| compound | space group | method | result |
|---|---|---|---|
| Sc6TeSe5 | #12 | DFT-r2SCAN | unscreened Drude plasma energy 3.52 eV; smallest principal Drude plasma energy ħω_p 2.72 eV; first (lowest) plasmon energy 2.37 eV; width of the transparency window above the plasmon 0.00 eV; quasi-static Q_LSPR (−ε_1/ε_2) at 633 nm 0.97; percentage of solar radiation absorbed by an opaque slab 45 % |
| Li3Cu4F12 | #204 | DFT-r2SCAN | unscreened Drude plasma energy 2.05 eV; first (lowest) plasmon energy 1.57 eV; width of the transparency window above the plasmon 2.27 eV; percentage of solar radiation absorbed by an opaque slab 65 %; daylight transmittance of a 10 nm film 92 %; avg. Im ε_inter for λ from 800 to 2500 nm 2.8 |